Q: What does HSE06 give for Sr₅Si₂N₆ [#15]?
A: The computed bandgap energy is 2.5 eV.

Task: estimate the r2SCAN result for In₃AsSe₆ [#2].
Answer: total magnetic moment per atom 0.0 μB/atom

Q: What does r2SCAN give for SrSbO₃ [#14]?
A: The incompressibility is 139 GPa.

Task: estimate the r2SCAN result for the (10-10) surface of ZnMoN2 [P63mc].
Answer: surface formation energy 2.6 J/m²

Task: estimate the r2SCAN result for CsCuSe4 [P212121].
Answer: E_f -0.5 eV atom⁻¹

Q: What does r2SCAN+rVV10 give for MgCd4O5 [P3m1]?
A: The total magnetic moment per atom is 0.0 μB/atom.

Task: estimate the r2SCAN+U result for clinopyroxene CaMnGe₂O₆.
Answer: volume per atom 12 A^3/atom

Task: estimate the r2SCAN result for Pb4Zr3TiO12 [Pm].
Answer: modulus of elasticity in shear 52 GPa and Young's modulus of elasticity 138 GPa

Task: estimate the r2SCAN result for the (313) surface of Nd₃Pd₅Sn₅ [#12] (remark: on (313), O next to Nd, H to Nd and Sn).
Answer: r2SCAN activation energy for dissociation of adsorbed H₂O 0.71 eV, transition-state energy E_TS for dissociative adsorption of H₂O (r²SCAN) -0.272 eV and final-state energy for H₂O dissociation onto adjacent sites (r2SCAN) -0.87 eV

Task: estimate the HSE06 result for Ag₂InBS₄ [#82].
Answer: volume per atom 20 A^3/atom

Q: What does r2SCANh give for WMoO₄ [#2]?
A: The E_f is -2.1 eV atom⁻¹.

Task: estimate the r2SCAN result for the (110) surface of Ni₂NbAl [#225] (remark: on (110), N next to Nb, H to Nb and Ni).
Answer: r2SCAN activation energy for dissociation of adsorbed NH₃ 0.92 eV, final-state energy for NH₃ dissociation onto adjacent sites (r2SCAN) -1.80 eV and transition-state energy E_TS for dissociative adsorption of NH₃ (r²SCAN) -0.406 eV